First-principles data

formula, space group, theory, result
LaY2RhPd2Sn3, Amm2, PET-OMat-S (machine-learned potential), shear modulus (VRH average) 32.96 GPa; VRH-averaged elastic modulus E 88.30 GPa; Poisson's ratio (Hill) 0.340; longitudinal wave velocity of the polycrystalline aggregate 4.091 km s⁻¹; shear sound speed (polycrystalline) 2.017 km s⁻¹; Debye temperature from elastic constants 238.8 K
Cr8Rh, I4/mmm, PET-OMat-S (machine-learned potential), shear modulus (VRH average) 85.54 GPa; VRH-averaged elastic modulus E 225.8 GPa; elastic modulus C11 334.8 GPa; elastic modulus C12 155.6 GPa; elastic modulus C13 132.4 GPa; elastic modulus C33 370.3 GPa
Ba4N4ClF, C2, PET-MAD-S 1.6 (machine-learned potential), "shear modulus (VRH average) 21.17 GPa; VRH-averaged elastic modulus E 53.19 GPa; largest normal-mode wavenumber at the simulation cell's Brillouin-zone center 1321 cm-1; energy of mixing ΔE_mix (reference states: Ba2N2F and Ba2N2Cl, both in space group C2/c) 17.99 meV/atom; Poisson's ratio (Hill) 0.256; longitudinal wave velocity of the polycrystalline aggregate 3.651 km s⁻¹"
Ag2SbS3, Imm2, PBEsol, shear modulus (VRH average) 13.12 GPa; VRH-averaged elastic modulus E 36.00 GPa; Poisson's ratio (Hill) 0.372; longitudinal wave velocity of the polycrystalline aggregate 3.526 km s⁻¹; shear sound speed (polycrystalline) 1.593 km s⁻¹; Debye temperature from elastic constants 187.5 K
Ta2MoSi2, P4/mbm, MACE-MPA-0 (machine-learned potential), shear modulus (VRH average) 119.5 GPa; VRH-averaged elastic modulus E 307.8 GPa; elastic modulus C11 394.4 GPa; elastic modulus C12 188.7 GPa; elastic modulus C13 175.4 GPa; elastic modulus C33 321.3 GPa
MgBeSi2As2P2, C2, PET-OMAD-S (machine-learned potential), "shear modulus (VRH average) 39.64 GPa; VRH-averaged elastic modulus E 101.3 GPa; largest normal-mode wavenumber at the simulation cell's Brillouin-zone center 506.9 cm-1; energy of mixing ΔE_mix (reference states: MgBeSi2As4 and MgBeSi2P4, both in space group I-4) 4.621 meV/atom; Poisson's ratio (Hill) 0.278; longitudinal wave velocity of the polycrystalline aggregate 6.377 km s⁻¹"
In2GaAlSe6, C2/c, SevenNet-0+D3(BJ) (machine-learned potential), shear modulus (VRH average) 15.29 GPa; VRH-averaged elastic modulus E 40.26 GPa; Poisson's ratio (Hill) 0.317; longitudinal wave velocity of the polycrystalline aggregate 3.284 km s⁻¹; shear sound speed (polycrystalline) 1.700 km s⁻¹; Debye temperature from elastic constants 193.5 K
Sr2CN2ClBr, Cm, PBEsol, shear modulus (VRH average) 16.56 GPa; VRH-averaged elastic modulus E 44.08 GPa; Poisson's ratio (Hill) 0.331
Ti2Co5Ag3, P3m1, PET-OMat-S (machine-learned potential), shear modulus (VRH average) 36.91 GPa; VRH-averaged elastic modulus E 101.0 GPa; elastic modulus C11 176.7 GPa; elastic modulus C12 115.2 GPa; elastic modulus C13 89.50 GPa; elastic modulus C33 207.4 GPa
ordered Y4CSe0.5S1.5, C2/m, PET-OMAD-S (machine-learned potential), "shear modulus (VRH average) 43.49 GPa; VRH-averaged elastic modulus E 109.1 GPa; largest normal-mode wavenumber at the simulation cell's Brillouin-zone center 451.9 cm-1; energy of mixing ΔE_mix (reference states: Y4CS2 and Y4CSe2, both in space group Cmmm) 3.589 meV/atom; Poisson's ratio (Hill) 0.255; longitudinal wave velocity of the polycrystalline aggregate 5.252 km s⁻¹"
BaSr2Sc2O6, I4/mmm, SevenNet-l3i5 (machine-learned potential), shear modulus (VRH average) 43.22 GPa; VRH-averaged elastic modulus E 112.8 GPa; elastic modulus C11 131.4 GPa; elastic modulus C12 94.75 GPa; elastic modulus C13 59.74 GPa; elastic modulus C33 174.7 GPa
InAl2NAs2, P3m1, PBEsol, shear modulus (VRH average) 37.63 GPa; VRH-averaged elastic modulus E 98.00 GPa; elastic modulus C11 139.6 GPa; elastic modulus C12 55.86 GPa; elastic modulus C13 46.70 GPa; elastic modulus C33 165.5 GPa